First-principles data

When a Cl-for-Se substitution in MgZnSSe [P3m1] (site fraction 1/9) is calculated with PBE+D3 (remark: doubtful: it includes the strain energy of another functional's geometry), the substitution energy is 1.15 eV.

When an As-for-Se substitution (site 2 of 3) in Mo3ReS5Se3 [Pm] (site fraction 1/6) is calculated with PET-OMAD-S (machine-learned potential) (remark: doubtful: it includes the strain energy of another functional's geometry), the substitution energy is 0.41 eV.

When a W-for-Sb substitution in permingeatite (Cu3SbSe4) (site fraction 1/4) is calculated with r²SCAN, the substitution energy is 0.30 eV.

We ran LDA on an As-for-Ge substitution (site 4 of 9) in Ge9Si [R3m] (site fraction 1/36) (remark: doubtful) and found that its substitution energy is 0.42 eV.

When P substituting for S (site 5 of 5) in Sn4S5Se3 [P1] (1 in 10) is calculated with vdW-DF-C09 (remark: doubtful: it includes the strain energy of another functional's geometry), the substitution energy is 2.21 eV.

We ran rev-vdW-DF2 on Se on a lattice site in trigonal tellurium (site fraction 1/27) and found that its substitution energy is 0.03 eV.

We ran GGA-PBE on Cu substituting for Ni in Co3NiSi8 [Pm-3m] (1 in 4) (remark: doubtful) and found that its substitution energy is 1.31 eV.

We ran PET-OMAD-S (machine-learned potential) on a Cd-for-Zn substitution (next to 4 S) in Zn2SSe [P-4m2] (site fraction 1/16) and found that its substitution energy is 0.43 eV.